Relaxed structures from a DFT study of the aqueous cleavage of the In-As bond of In(OH)2(H2O)-AsH2 (a cluster model of InAs) by HCl; 3 further explicit waters, its parts already together

They can include metastable forms and fragments. Learned potentials proposed many of the starting structures.

An intermediate (1 As, 1 Cl, 13 H, 1 In and 6 O atoms, singlet), relaxed in B3LYP-D4 in a continuum of water:
22
pbc="F F F"
O -0.66 -0.823 -1.826
In 0.558 0.152 -0.395
O -0.337 2.163 -1.124
O -1.447 0.143 0.821
As 1.209 -2.283 0.863
Cl 2.604 0.324 -1.849
O 1.306 1.277 1.232
O -0.272 0.557 3.206
O -1.797 1.156 -3.12
H -0.098 -1.355 -2.409
H 0.328 2.806 -1.419
H -1.437 0.311 -2.702
H -1.198 0.203 1.782
H 0.119 -2.959 1.656
H 2.304 -2.294 1.901
H -1.916 -0.699 0.716
H 2.248 1.079 1.344
H -0.918 1.977 -1.914
H 0.053 -0.261 3.61
H 0.444 0.835 2.555
H 1.657 -3.454 0.025
H -2.752 1.144 -2.954

The products' complex (1 As, 1 Cl, 13 H, 1 In and 6 O atoms, singlet), relaxed in B3LYP-D4 in a continuum of water:
22
pbc="F F F"
O -1.707 1.316 -1.59
In -0.564 0.749 0.391
O 1.33 1.7 -0.589
O -0.152 -0.979 -0.721
As 3.61 -0.791 -0.069
Cl 0.561 0.098 2.529
O -1.2 2.646 0.949
O -2.159 -2.563 -0.115
O -2.632 -0.149 0.928
H -1.202 1.109 -2.393
H 1.6 2.523 -0.148
H -2.634 -1.1 0.624
H 0.73 -1.31 -0.492
H 4.789 -1.355 -0.849
H 2.89 -2.129 0.028
H -1.913 2.263 -1.651
H -0.919 2.815 1.86
H 2.1 1.094 -0.511
H -1.338 -2.07 -0.426
H -2.661 -2.768 -0.919
H 4.288 -0.934 1.285
H -2.817 -0.166 1.88

The reactants' complex (1 As, 1 Cl, 13 H, 1 In and 6 O atoms, singlet), relaxed in B3LYP-D4 in a continuum of water:
22
pbc="F F F"
O 1.301 -2.142 0.641
In -0.627 -1.125 -0.358
O 0.683 -0.43 -1.82
O -2.069 0.611 -1.101
As -2.366 -3.01 -0.06
Cl 2.725 0.314 1.933
O 1.887 1.76 -0.861
O -0.323 0.355 1.329
O -0.552 2.631 -0.134
H 1.866 -1.454 1.077
H 1.363 -1.1 -1.988
H -2.179 0.579 -2.065
H -1.631 1.477 -0.906
H -1.554 -3.64 1.07
H -3.172 -2.145 0.907
H 0.624 0.362 1.627
H 2.253 1.435 -0.012
H 1.478 0.939 -1.263
H -0.484 1.274 0.996
H 0.389 2.487 -0.432
H -0.653 3.572 0.069
H 1.041 -2.751 1.352
